DFT results

* CaYAgGa (space group F-43m): OFR2 formation energy per atom -0.4 eV per atom
* Cd3SnS4 (space group I-42m): hybrid DFT (HSE06) (remark: doubtful: it includes the strain energy of another functional's geometry) formation energy per atom -0.6 eV per atom